DFT results

Calculations on gallium replacing iron (next to 8 Fe) in Fe3Al (triiron aluminide) (space group Fm-3m) (4.17% Ga) with DFT (r2SCAN) yield a cell parameter a of 5.795 Å, a doped-site bond distance d_avg, averaged over the 8 nearest neighbours of 2.489 Å and a change in average atomic volume of 0.342 %.

With DFT (r2SCAN), we obtain for Ba2ScO4 (space group I4/mmm) a cell parameter a of 4.162 Å, a c-axis length of 13.35 Å, a volumetric mass density of 5.510 g/cc, a mean distance to the closest neighbouring atom of 2.253 Å and a shortest interatomic distance d_min of 2.081 Å.

With DFT (r2SCAN), we obtain for Ag5In3 (space group Cmmm) a cell parameter a of 8.291 Å, a cell length b of 8.578 Å and a c-axis length of 4.332 Å.

Calculations on InSn2Te4 (space group I-42d) with DFT (PBEsol) yield a cell parameter a of 10.46 Å, a c-axis length of 8.493 Å, a volumetric mass density of 6.160 g/cc, a mean distance to the closest neighbouring atom of 2.907 Å and a shortest interatomic distance d_min of 2.868 Å.

With DFT (r2SCAN), we obtain for Sr5MgZn2 (space group Fmmm) a cell parameter a of 12.35 Å, a cell length b of 12.35 Å and a c-axis length of 16.21 Å.

With DFT (PBEsol), we obtain for a thin film exposing the (001) face of RhPt2 (about 12 Å thick) a cell parameter a of 3.870 Å, a cell length b of 3.870 Å, a mean distance to the closest neighbouring atom of 2.705 Å and a thickness t measured between outermost atomic centres of 9.633 Å.

With r²SCAN+D3(BJ), we obtain for phosphorus replacing sulfur (site 2 of 3) in ordered GeS1.5Se0.5 (space group Cm) (8.33% P) a cell parameter a of 10.72 Å, a cell length b of 5.931 Å, a c-axis length of 5.871 Å, a doped-site bond distance d_avg, averaged over the 2 nearest neighbours of 2.325 Å and a change in average atomic volume of -0.940 %.

Calculations on hafnium replacing titanium in ReO3-type titanous fluoride (1 in 8) with DFT (r2SCAN) yield a cell parameter a of 3.962 Å, a doped-site bond distance d_avg, averaged over the 6 nearest neighbours of 1.971 Å and a change in average atomic volume of 3.938 %.

With DFT (r2SCAN), we obtain for Ir (iridium) (space group C2/m) a cell parameter a of 4.711 Å, a cell length b of 2.720 Å and a c-axis length of 6.851 Å.

With DFT (r2SCAN), we obtain for cobalt replacing nickel in Y5NiPb3 (space group P63/mcm) (1 in 4) a cell parameter a of 9.123 Å, a c-axis length of 6.730 Å, a doped-site bond distance d_avg, averaged over the 6 nearest neighbours of 2.702 Å and a change in average atomic volume of -0.013 %.

Calculations on magnesium replacing scandium in ScNb2Al (space group P4/mmm) (1 in 8) with DFT (r2SCAN) yield a cell parameter a of 4.010 Å, a c-axis length of 4.559 Å, a doped-site bond distance d_avg, averaged over the 12 nearest neighbours of 2.954 Å and a change in average atomic volume of -0.405 %.

With DFT (r2SCAN), we obtain for TiW2CrN2 (space group P4mm) a cell parameter a of 2.979 Å, a c-axis length of 7.535 Å, a volumetric mass density of 12.31 g/cc, a mean distance to the closest neighbouring atom of 2.088 Å and a shortest interatomic distance d_min of 1.984 Å.

Calculations on MoPd2Ge3 (space group Pmc21) with DFT (r2SCAN) yield a cell parameter a of 3.557 Å, a cell length b of 9.415 Å, a c-axis length of 5.658 Å, a volumetric mass density of 9.231 g/cc, a mean distance to the closest neighbouring atom of 2.507 Å and a shortest interatomic distance d_min of 2.468 Å.

Calculations on Ti3Ir2CuGaAl2 (space group Amm2) with DFT (r2SCAN) yield a cell parameter a of 2.987 Å, a cell length b of 12.41 Å and a c-axis length of 7.186 Å.

Calculations on Nb2WAlC2 (space group P3m1) with DFT (r2SCAN) yield a cell parameter a of 3.081 Å and a c-axis length of 19.09 Å.

With DFT (r2SCAN), we obtain for Nb3W2Mo (space group P4mm) a cell parameter a of 3.215 Å and a c-axis length of 9.743 Å.

Calculations on Sb substituting for Ca in CaTi2O4 (space group Cmcm) (1 in 6) with DFT (r2SCAN) yield a cell parameter a of 3.096 Å, a cell length b of 9.707 Å, a c-axis length of 10.09 Å, a doped-site bond distance d_avg, averaged over the 6 nearest neighbours of 2.375 Å and a change in average atomic volume of 1.438 %.

With HSE06+D3, we obtain for ZrSn2Se6 (space group P-31m) a cell parameter a of 6.612 Å, a c-axis length of 6.422 Å, a volumetric mass density of 5.480 g/cc, a mean distance to the closest neighbouring atom of 2.700 Å and a mean interlayer distance of 6.422 Å.

With DFT (r2SCAN), we obtain for aluminum replacing silicon in V5RuSi2 (space group P-4m2) (1 in 8) a cell parameter a of 4.655 Å, a c-axis length of 4.718 Å, a doped-site bond distance d_avg, averaged over the 12 nearest neighbours of 2.637 Å and a change in average atomic volume of 0.706 %.

Calculations on chlorine replacing oxygen (6-fold site) in orthorhombic lanthanum copper oxide (1 in 16) with DFT (r2SCAN) yield a cell parameter a of 5.498 Å, a cell length b of 13.21 Å, a c-axis length of 5.648 Å, a doped-site bond distance d_avg, averaged over the 2 nearest neighbours of 2.236 Å and a change in average atomic volume of 7.573 %.

With DFT (r2SCAN), we obtain for Sr2Rh4CuSb3 (space group P-4m2) a cell parameter a of 4.411 Å and a c-axis length of 10.75 Å.

Calculations on Ge2Si5 (space group I-4m2) with hybrid DFT (HSE06) yield a cell parameter a of 3.895 Å and a c-axis length of 38.47 Å.

With DFT (r2SCAN), we obtain for strontium replacing barium in Ba2TlNbO6 (space group R-3) (1 in 8) a cell parameter a of 5.961 Å, a c-axis length of 14.48 Å, a doped-site bond distance d_avg, averaged over the 12 nearest neighbours of 2.947 Å and a change in average atomic volume of -0.728 %.

Calculations on Sn3GeS3Se5 (space group Pm) with r²SCAN+D3(BJ) yield a cell parameter a of 6.418 Å, a cell length b of 3.713 Å and a c-axis length of 12.24 Å.